Simulation summary

compound & space group & system & method & remark & result \\
\hline
Sc₂Se₂S & C2/m, #12 & selenium interstitial (Seᵢ) & HSE06 hybrid DFT & - & ε(2+/1+) − Ev 0.10 eV; Ec − ε(2+/1+) 1.43 eV; ε(1+/0) − Ev 0.11 eV; Ec − ε(1+/0) 1.42 eV \\
Y₂C₃N₆ & R3̄c, #167 & phosphorus at the nitrogen position (P_N) & r²SCAN with HSE06 band edges & further charges may be stable & ε(4+/2+) − Ev 0.32 eV; Ec − ε(4+/2+) 4.90 eV; ε(2+/1+) − Ev 1.13 eV; Ec − ε(2+/1+) 4.09 eV; ε(1+/0) − Ev 1.24 eV; Ec − ε(1+/0) 3.99 eV \\